PBE+D3(BJ) gives MoNbSe$_4$ (P$\bar{6}$m2, no. 187) a lattice parameter along the a axis of 3.349 Å and a lattice parameter c of 12.61 Å.
PBEsol predicts that Ni incorporated on the Zn sublattice in ZnCdMgO$_3$ (Cm, no. 8) (1/6 substitution) has a lattice parameter along the a axis of 11.06 Å, a unit-cell parameter b of 3.344 Å, a lattice parameter c of 4.664 Å, a mean distance between the dopant and its 4 nearest neighbours of 1.944 Å and a change in average atomic volume of -0.227 %.
PBEsol predicts that Co incorporated on the Si sublattice (site 6 of 9) in SnGeCSi$_9$ (Cm, no. 8) (3.7% Co doping) has a lattice parameter along the a axis of 16.50 Å, a unit-cell parameter b of 3.811 Å, a lattice parameter c of 7.515 Å, a mean distance between the dopant and its 4 nearest neighbours of 2.157 Å and a change in average atomic volume of -1.170 %.
PBE predicts that Al$_2$Nb$_3$Ti$_3$C$_4$ (P$\bar{3}$m1, no. 164) has a lattice parameter along the a axis of 3.104 Å and a lattice parameter c of 18.92 Å.